At the r2SCAN+rVV10 level, SnGeO2 in P4/nmm (+2% uniaxial strain along [100]) shows a theoretical smallest direct gap of 2.259 eV.

According to LDA, Y2CuTe in R3m has a formation energy of -0.71 eV per atom.

At the LDA level, KHCl2 in No. 166 shows a lowest optical phonon at the zone centre (negative if imaginary) of 98.80 cm⁻¹, a mean electronic relative permittivity of 2.276, a long-wavelength refractive index (mean over directions) of 1.509 and a birefringence (extraordinary less ordinary index) of 0.197.

According to HSE06, SrSnF6 in No. 149 (+1.8% [11-20]/[1-100] shear strain) has a theoretical band gap of 8.04 eV.